Calculated properties

With DD-PBE0 on HSE06 geometries, we obtain for the (Cl_O–Mg_Zr) defect complex in monoclinic zirconium oxide (charge -2, spin 1/2, on the O site with 3 Zr at a mean 2.09 Å, about C1 symmetry, nucleus: Cl with 1 Mg at 2.35 Å and 2 Zr at 2.48 to 2.53 Å, part of the defect, 2.48 Å from the atom with the most spin) (remark: the isotropic part lacks core polarization) an isotropic hyperfine parameter A_iso of chlorine-35 of -1.18 MHz and a b(³⁵Cl) (with A∥ = a + 2b) of 0.63 MHz.